1. monoclinic NaCaAlF6·H2O (P2_1/c): DFT-r2SCAN r.m.s. amplitude of vibration of sodium parallel to the a axis at 298 K 0.130 angstrom, rms displacement of Na along the b axis at 298 K 0.131 angstrom, rms displacement of Na along c at 298 K 0.112 angstrom, r.m.s. amplitude of vibration of calcium parallel to the a axis at 298 K 0.080 angstrom, rms displacement of Ca along the b axis at 298 K 0.084 angstrom, rms displacement of Ca along c at 298 K 0.084 angstrom
2. hexagonal F6 Rb2 Th1 (P-62m): DFT-r2SCAN rms displacement of Rb along c at 298 K 0.141 angstrom, Rb RMS displacement ⊥ c at 298 K 0.114 angstrom, rms displacement of Th along c at 298 K 0.072 angstrom, Th RMS displacement ⊥ c at 298 K 0.090 angstrom, rms displacement of F along c at 298 K 0.116 angstrom, F RMS displacement ⊥ c at 298 K 0.122 angstrom
3. tetragonal F6 Ni2 Pd1 (P4_2/mnm): r2SCAN+U rms displacement of Ni along c at 298 K 0.073 angstrom, Ni RMS displacement ⊥ c at 298 K 0.079 angstrom, rms displacement of Pd along c at 298 K 0.073 angstrom, Pd RMS displacement ⊥ c at 298 K 0.078 angstrom, rms displacement of F along c at 298 K 0.090 angstrom, F RMS displacement ⊥ c at 298 K 0.112 angstrom
4. tetragonal Ge1 Mg2 P4 Sn1 (I-4): DFT-r2SCAN rms displacement of P along c at 298 K 0.097 angstrom, P RMS displacement ⊥ c at 298 K 0.093 angstrom